{"formula": "monoclinic ordered Mg₀.₅Cd₀.₂₅Zn₀.₂₅Te", "sg": "Cm, No. 8", "xc": "PBEsol", "lattice parameter along the a axis [Å]": 16.66, "unit-cell edge length b [Å]": 4.486, "cell parameter along the c axis [Å]": 7.790}
{"formula": "tetragonal TiMoCu", "sg": "P4/nmm, No. 129", "case": "tantalum substituting for titanium (Ta_Ti), on 1 of 8 sublattice sites", "xc": "PBEsol", "substitutional energy [eV]": 0.5}